Calculated properties

crystal & space group & theory & Voigt–Reuss–Hill shear modulus [GPa] & aggregate Young's modulus Y (VRH) [GPa] & Poisson's ratio (Voigt–Reuss–Hill average) & v$_L$ (polycrystal) [km s⁻¹] & transverse acoustic velocity v$_T$ in polycrystalline form [km s⁻¹] & θ$_D$ from elastic constants [K] \\
\hline
ScAg$_5$ & C2/m, No. 12 & SevenNet-0 (machine-learned potential) & 17.57 & 49.20 & 0.400 & 3.470 & 1.416 & 180.6 \\